Compound & Symmetry & System & Method & Remark & Result \\
\hline
Pb2ZrTiO6 & R3m & As on Pb's site, on the 3a site with 9 O neighbours at a mean 2.77 Å & r2SCAN & this charge state isn't settled & distance between As and its nearest neighbor O in the -1 charge state 1.88 Å; As displacement from the ideal lattice site, charge state -1 0.55 Å \\
ferroelectric orthorhombic ZrO2 & - & As at an interstitial site (As_{i}) & HSE06 & this charge state isn't settled & distance between As and its nearest neighbor O in the +5 charge state 1.79 Å; distance between As and its nearest neighbor O in the +3 charge state 1.73 Å; distance between As and its nearest neighbor O in the +1 charge state 1.82 Å \\
tetragonal TiPbO3 & - & As at an interstitial site (As_{i}) & r2SCAN & - & distance between As and its nearest neighbor O in the +5 charge state 1.79 Å; distance between As and its nearest neighbor O in the +3 charge state 1.86 Å; distance between As and its nearest neighbor O in the -1 charge state 1.85 Å \\
zircon-type HfSiO4 & - & substitutional As on the Si site (AsSi) & r2SCAN & - & distance between As and its nearest neighbor O in the +1 charge state 1.68 Å; As displacement from the ideal lattice site, charge state +1 0.00 Å; distance between As and its nearest neighbor O in the -1 charge state 1.83 Å; As displacement from the ideal lattice site, charge state -1 0.42 Å \\